Computed values

- Sr2AuAg3Al4 (C222), Si substituting for Al (site 2 of 3), 1 in 12: HISS electronic density of states near the Fermi level (within about 0.4 eV) 0.358 states/eV per atom
- Hf4PtGa3 (Pmm2): DFT (LDA) electronic density of states near the Fermi level (within about 0.4 eV) 0.594 states/eV per atom
- Zr3Ti3GaSb2 (P-62m, No. 189), hafnium-for-titanium substitution, 16.7% Hf-doped: MS-PBEl electronic density of states near the Fermi level (within about 0.4 eV) 0.556 states/eV per atom
- PtSnTa2Se8 (P3m1, No. 156): DFT (LDA) electronic density of states near the Fermi level (within about 0.4 eV) 0.335 states/eV per atom
- WReSe4 (Pmmn, No. 59): mTASK electronic density of states near the Fermi level (within about 0.4 eV) 0.359 states/eV per atom
- La8As3PS4 (R-3m, No. 166), nitrogen-for-sulfur substitution (site 2 of 2), 1 in every 8 substituted: hybrid DFT (HSE06) electronic density of states near the Fermi level (within about 0.4 eV) 0.290 states/eV per atom
- Au5Sn (R32, No. 155), yttrium-for-gold substitution (next to 10 Au and 2 Sn), 1 in every 20 substituted: AM05 electronic density of states near the Fermi level (within about 0.4 eV) 0.320 states/eV per atom
- La3Pt4Ga4 (C2/m, No. 12): optB88-vdW electronic density of states near the Fermi level (within about 0.4 eV) 0.499 states/eV per atom
- Y6RhTe2 (P31m): TM electronic density of states near the Fermi level (within about 0.4 eV) 1.025 states/eV per atom
- TiPtCu4 (F-43m, No. 216), tantalum-for-titanium substitution, 1 in every 4 substituted: WC electronic density of states near the Fermi level (within about 0.4 eV) 0.490 states/eV per atom
- 9R-BaRuO3 (R-3m), Al substituting for Ru (site 1 of 2), 1 in 6: HSE12 electronic density of states near the Fermi level (within about 0.4 eV) 0.221 states/eV per atom
- RuNiSi (Pnma, No. 62): r2SCAN+rVV10 electronic density of states near the Fermi level (within about 0.4 eV) 0.762 states/eV per atom
- Mo7Ag (C2/m, No. 12): hybrid DFT (HSE06) electronic density of states near the Fermi level (within about 0.4 eV) 0.502 states/eV per atom
- Sr2WAgO6 (C2/m, No. 12), lanthanum-for-strontium substitution, 1 in every 6 substituted: hybrid DFT (HSE06) (remark: doubtful: the cells may differ in a second way, such as a distortion that only some of them made, so their differences needn't come from the stated change) electronic density of states near the Fermi level (within about 0.4 eV) 0.003 states/eV per atom
- Ru3PtAl4 (Pmmm, No. 47), germanium-for-aluminum substitution (next to 6 Al, 2 Pt and 6 Ru), 1 in every 16 substituted: mBEEF electronic density of states near the Fermi level (within about 0.4 eV) 0.414 states/eV per atom
- Ti2V4Pd3 (Fmm2, No. 42): optB88-vdW electronic density of states near the Fermi level (within about 0.4 eV) 1.410 states/eV per atom
- Zr3AlC (Cmcm, No. 63): WC electronic density of states near the Fermi level (within about 0.4 eV) 0.718 states/eV per atom
- Zr3AlC2 MAX phase, selenium-for-carbon substitution, 1 in every 12 substituted: hybrid DFT (HSE06) electronic density of states near the Fermi level (within about 0.4 eV) 0.238 states/eV per atom
- Ni3Zn4 (P63/m), In substituting for Zn (next to 9 Ni and 3 Zn), 1 in 16: hybrid DFT (HSE06) electronic density of states near the Fermi level (within about 0.4 eV) 0.313 states/eV per atom
- WMoSTe3 (Pm, No. 6), neutral sulfur vacancy (next to 2 Mo and 1 W), 24-atom simulation cell: rVV10 electronic density of states near the Fermi level (within about 0.4 eV) 0.421 states/eV per atom
- Sc4ZrTi6Mn5P8 (Cmm2, No. 35): r2SCAN+rVV10 (remark: doubtful) electronic density of states near the Fermi level (within about 0.4 eV) 0.553 states/eV per atom, DOS spin polarization near EF 13.42 %, maximum atom-resolved spin moment 3.875 μB
- AlB2-type TaB2, antimony-for-tantalum substitution, 4.17% Sb-doped: DFT (PBEsol) electronic density of states near the Fermi level (within about 0.4 eV) 0.309 states/eV per atom
- Ba2SbTe5 (I4mm, No. 107), tin-for-antimony substitution, 1 in every 4 substituted: DFT (PBEsol) electronic density of states near the Fermi level (within about 0.4 eV) 0.244 states/eV per atom
- W2Rh9Ga (P4/mmm, No. 123), zirconium-for-tungsten substitution, 1 in every 8 substituted: hybrid DFT (HSE06) electronic density of states near the Fermi level (within about 0.4 eV) 0.419 states/eV per atom
- Sc3AsSe (P21/m): r2SCAN+rVV10 electronic density of states near the Fermi level (within about 0.4 eV) 0.653 states/eV per atom
- BaCoSi (P4/nmm, No. 129): DFT (r2SCAN) electronic density of states near the Fermi level (within about 0.4 eV) 0.553 states/eV per atom, DOS spin polarization near EF -10.63 %, maximum atom-resolved spin moment 0.035 μB
- Y5Sc4In4 (P-1, No. 2), hafnium-for-scandium substitution, 1 in every 8 substituted: mBEEF electronic density of states near the Fermi level (within about 0.4 eV) 0.947 states/eV per atom
- Ca4HfNb3N8 (R-3m, No. 166), neutral niobium-on-calcium antisite (site 1 of 2), 32-atom simulation cell: hybrid DFT (HSE06) electronic density of states near the Fermi level (within about 0.4 eV) 0.258 states/eV per atom
- ordered Ti3Te0.5Se0.5 (Pm-3, No. 200): hybrid DFT (HSE06) electronic density of states near the Fermi level (within about 0.4 eV) 1.024 states/eV per atom, highest zone-center phonon frequency of the computed cell 343.2 cm-1, ΔH_mix relative to Ti3Te (Pm-3n) and Ti3Se (Pm-3n) 13.52 meV per atom
- Ca5Mg (P4/mmm, No. 123), neutral oxygen in an interstitial position, 24-atom simulation cell: hybrid DFT (HSE06) electronic density of states near the Fermi level (within about 0.4 eV) 0.813 states/eV per atom
- Ba7Au2In2 (C2/m, No. 12): hybrid DFT (HSE06) (remark: doubtful: the average over energy may be far from the value at the Fermi level itself, and can even change the other way) electronic density of states near the Fermi level (within about 0.4 eV) 0.875 states/eV per atom
- TiMo6Al (C2/m, No. 12), neutral oxygen in an interstitial position, 24-atom simulation cell: AM05 electronic density of states near the Fermi level (within about 0.4 eV) 0.648 states/eV per atom